With hybrid DFT (HSE06), we obtain for a C-site vacancy paired with vanadium incorporated on the Si sublattice in 4H-carborundum (4H polytype, charge +2, spin 1/2, on the hexagonal site of C and the quasi-cubic site of Si, about Cs symmetry, nucleus: Si with 4 C at 1.88 to 1.90 Å, 3.23 Å from the atom with the most spin, mean of 2 alike) a N↑ − N↓ in the atom's Voronoi cell of 0.004 electrons, an atomic s spin population ρs (PAW sphere) of 0.001 electrons and an integrated p spin density inside the atomic PAW sphere of 0.002 electrons. With hybrid DFT (HSE06), we obtain for La incorporated on the Al sublattice paired with Ga incorporated on the Al sublattice (La_Al–Ga_Al) in sapphire (aluminium oxide) (charge +1, spin 1/2, about C1 symmetry, nucleus: La with 10 O at 2.14 to 3.04 Å, part of the defect, 4.16 Å from the atom with the most spin) a N↑ − N↓ in the atom's Voronoi cell of 0.023 electrons, an atomic s spin population ρs (PAW sphere) of 0.002 electrons, an integrated p spin density inside the atomic PAW sphere of 0.016 electrons, a Nd↑ − Nd↓ in the atom's PAW sphere of 0.006 electrons and a f-orbital spin population in the atom's PAW sphere of 0.002 electrons. Calculations on W incorporated on the Hf sublattice paired with Si incorporated on the Hf sublattice (W_Hf–Si_Hf) in monoclinic hafnium dioxide (charge +1, spin 1/2, about C1 symmetry, nucleus: Hf with 7 O at 2.07 to 2.24 Å, 3.47 Å from the atom with the most spin) with PBEsol on HSE06 geometries yield a N↑ − N↓ in the atom's Voronoi cell of 0.006 electrons. Calculations on Se on O's site in β-Ga2O3 in C2/m (charge +1, spin 1/2, on the O site with 3 Ga at a mean 1.91 Å, about C1 symmetry, nucleus: Se with 3 Ga at 2.32 to 2.51 Å and 1 O at 2.56 Å, part of the defect and with the most spin) with r²SCAN on HSE06 geometries (remark: this charge is never the stable one) yield a N↑ − N↓ in the atom's Voronoi cell of 0.522 electrons. Calculations on Pt at a substitutional site paired with Ga at a substitutional site (Pt_Si–Ga_Si) in diamond cubic elemental silicon (charge 0, spin 1/2, about Cs symmetry, nucleus: Pt with 3 Si at 2.33 to 2.35 Å and 1 Ga at 2.50 Å, part of the defect and with the most spin) with r²SCAN on HSE06 geometries yield a N↑ − N↓ in the atom's Voronoi cell of 0.201 electrons. With r²SCAN on HSE06 geometries, we obtain for Fe incorporated on the Ge sublattice (Fe_Ge) in rutile germanium oxide in P42/mnm (charge +1, spin 3/2, about D2h symmetry, nucleus: Fe with 6 O at 1.84 to 1.88 Å, part of the defect and with the most spin) a N↑ − N↓ in the atom's Voronoi cell of 2.513 electrons. With r²SCAN on HSE06 geometries, we obtain for F incorporated on the O sublattice paired with Al incorporated on the Hf sublattice (F_O–Al_Hf) in ordered Hf0.5Zr0.5O2 in Pc (polar orthorhombic phase, Hf and Zr in alternate (001) planes, charge +1, spin 1/2, on the O site with 2 Hf and 1 Zr at a mean 2.11 Å, about C1 symmetry, nucleus: F with 1 Hf at 2.08 Å and 1 Zr at 2.21 Å, part of the defect, 2.61 Å from the atom with the most spin) (remark: a lower, rearranged state exists) a N↑ − N↓ in the atom's Voronoi cell of 0.005 electrons. With DD-PBE0 on HSE06 geometries, we obtain for vanadium incorporated on the Si sublattice in sinoite (disilicon dinitride oxide) (charge -2, spin 3/2, about C1 symmetry, nucleus: Si with 1 O at 1.64 Å and 3 N at 1.65 to 1.75 Å, 3.06 Å from the atom with the most spin) a N↑ − N↓ in the atom's Voronoi cell of 0.008 electrons. With r²SCAN on HSE06 geometries, we obtain for Si at a substitutional site paired with Be at a substitutional site (Si_C–Be_C) in cubic diamond (carbon) (charge -1, spin 1/2, about C3v symmetry, nucleus: C with 3 C at 1.52 Å and 1 Si at 1.75 Å, 1.75 Å from the atom with the most spin, mean of 3 alike) a N↑ − N↓ in the atom's Voronoi cell of 0.017 electrons. With DD-PBE0 on HSE06 geometries, we obtain for B on Al's site next to C on N's site in wurtzite AlN in P63mc (charge +2, spin 1/2, about Cs symmetry, nucleus: Al with 4 N at 1.88 to 1.93 Å, 4.97 Å from the atom with the most spin, mean of 2 alike) a N↑ − N↓ in the atom's Voronoi cell of 0.002 electrons. With r²SCAN on HSE06 geometries, we obtain for an O-site vacancy paired with Zr incorporated on the La sublattice (V_O–Zr_La) in A-lanthanum(III) oxide (charge 0, spin 1/2, on the O site with 4 La at a mean 2.39 Å, about Cs symmetry, nucleus: O with 1 Zr at 2.06 Å and 3 La at 2.37 to 2.46 Å, 2.06 Å from the atom with the most spin, mean of 2 alike) (remark: this charge is never the stable one) a N↑ − N↓ in the atom's Voronoi cell of 0.050 electrons. Calculations on C on As's site next to Ga on As's site in zinc-blende GaAs in F-43m (charge 0, spin 1/2, about Cs symmetry, nucleus: Ga with 4 As at 2.45 to 2.48 Å, 6.04 Å from the atom with the most spin, mean of 2 alike) with hybrid DFT (HSE06) (remark: probably depends on the cell's size) yield a N↑ − N↓ in the atom's Voronoi cell of 0.013 electrons, an atomic s spin population ρs (PAW sphere) of 0.001 electrons, an integrated p spin density inside the atomic PAW sphere of 0.010 electrons and a Nd↑ − Nd↓ in the atom's PAW sphere of 0.002 electrons.